Simulation summary

Mn3Rh [Pm-3m]; LDA (VWN); N(E) within ~0.2 eV of EF 1.475 states/eV per atom; average band velocity magnitude at EF 3.138 10⁵ m/s
LaAuZn₂Ge [I4mm]; HSE06; N(E) within ~0.2 eV of EF 0.354 states/eV per atom
CaF2-type CoSi₂, -1% biaxial strain parallel to (111); r2SCAN+rVV10; N(E) within ~0.2 eV of EF 0.320 states/eV per atom; average band velocity magnitude at EF 7.841 10⁵ m/s; orientationally averaged unscreened plasma frequency 6.632 eV; unscreened plasma energy in the basal plane 6.662 eV; intraband plasma frequency ωp (E ∥ c) 6.570 eV; (ρλ)_avg over directions 9.239 10⁻¹⁶ Ω m²; vs measured: unstrained CoSi2 (Fm-3m): plasma energy = 5.8 eV (optical)
CuAgMnSnSe₄ [I4̄]; r2SCAN; N(E) within ~0.2 eV of EF 0.039 states/eV per atom; near-EF spin polarization 72.23 %; largest atomic spin magnetic moment 4.423 μB